Task: estimate the DFT (LDA) result for Be₂TeS (P4̄m2, No. 115).
Answer: shear modulus (Hill average) 53.63 GPa, Young's modulus (Hill average) 131.2 GPa, highest zone-centre vibration of the computed cell 628.4 cm⁻¹, Poisson's ratio (Hill average) 0.224, longitudinal speed of sound in a polycrystal 5.963 km/s and transverse speed of sound in a polycrystal 3.557 km/s

Q: What does DFT-PBEsol give for NbW (Pm-3m)?
A: The lattice constant a is 3.207 Å, the density is 13.94 g/cm³ and the mean distance to the nearest neighbour is 2.777 Å.

Task: estimate the DFT-PBEsol result for Nb₃CN (R3m, No. 160) (constrained to the Zr₃CN lattice).
Answer: density of states within about 0.2 eV of the Fermi level 0.700 states/eV per atom, Drude plasma energy (mean over directions) 4.758 eV, Drude plasma energy (in the basal plane) 4.604 eV, Drude plasma energy (along c) 5.053 eV, resistivity times mean free path, ρλ (mean over directions) 9.231 10⁻¹⁶ Ω m² and resistivity times mean free path, ρλ (in the basal plane) 9.714 10⁻¹⁶ Ω m²

Task: estimate the DFT-PBEsol result for CdF2 (P42/mnm).
Answer: shear modulus (Hill average) 20.28 GPa, Young's modulus (Hill average) 56.36 GPa, elastic constant C11 87.37 GPa, elastic constant C12 77.41 GPa, elastic constant C13 76.58 GPa and elastic constant C33 154.6 GPa
In experiments on CdF2 (Fm-3m), the shear modulus is 33 GPa.

Q: What does DFT-PBEsol give for zinc blende BP (under uniaxial strain of +0.75% in the [111] direction)?
A: The longitudinal speed of sound in a polycrystal is 11.31 km/s, the transverse speed of sound in a polycrystal is 7.375 km/s and the elastic Debye temperature is 1063 K.
In experiments on unstrained BP (F-43m), the Debye temperature is 985 K.

Task: estimate the RPBE result for Ba (I4/mmm, No. 139).
Answer: density of states within about 0.4 eV of the Fermi level 0.984 states/eV per atom, Drude plasma energy (mean over directions) 2.952 eV, resistivity times mean free path, ρλ (mean over directions) 27.88 10⁻¹⁶ Ω m² and energy relative to the bcc structure -1.34 meV/atom

Q: What does optB86b-vdW give for Al₅RhTa₂ (P4/mmm, No. 123) (constrained to the W₂RhAl₅ lattice)?
A: The calculated band gap is 0.00 eV.

Task: estimate the GW (G0W0@PBE) result for YTlSe₂ (R3̄m, No. 166).
Answer: calculated smallest direct gap 2.680 eV

Task: estimate the DFT-PBEsol result for L10 NiCu (P4/mmm).
Answer: elastic constant C33 259.6 GPa, elastic constant C44 115.6 GPa, Poisson's ratio (Hill average) 0.338, longitudinal speed of sound in a polycrystal 5.670 km/s, transverse speed of sound in a polycrystal 2.804 km/s and elastic Debye temperature 424.7 K

Q: What does DFT-PBEsol give for Ti₂Ni₃S₂ (R3̄m, No. 166) (constrained to the Ni₃Sn₂S₂ lattice)?
A: The calculated band gap is 0.00 eV.

Q: What does DFT-PBEsol give for CsSbF₆ (R3̄, No. 148)?
A: The electron effective mass is 0.87 electron masses.

Q: What does DFT-PBEsol give for AlAs ((110) biaxial strain, ε_∥ = +1.5%, ε_⊥ = 0)?
A: The energy relative to the unstrained cell is 5.368 meV/atom and the mean in-plane stress, positive in tension is 2.465 GPa.

Q: What does DFT-PBEsol give for Li₃Sb (Fm3̄m, No. 225) (external pressure of 3 GPa)?
A: The shear modulus (Hill average) is 34.18 GPa, the Young's modulus (Hill average) is 81.86 GPa, the elastic constant C11 is 64.14 GPa, the elastic constant C12 is 35.61 GPa and the elastic constant C44 is 60.50 GPa.

Task: estimate the HSE06@PBE result for Pb₃BaSe₄ (Pm3̄m, No. 221).
Answer: calculated band gap 0.91 eV

Q: What does DFT-PBE give for AlB2-type TiB2 (P6/mmm) (-1% biaxial strain in the (0001) plane)?
A: The calculated band gap is 0.00 eV.
In experiments on unstrained TiB2 (P6/mmm), the band gap is 0 eV (a metal, no gap).

Q: What does rSCAN give for AuCs (Pm3̄m, No. 221) (-1% (001) biaxial strain)?
A: The calculated band gap is 1.18 eV.
Experiment gives unstrained AuCs (Pm-3m) an optical gap of 2.5 eV (strong excitonic absorption threshold, weaker absorption at lower energies, optical absorption).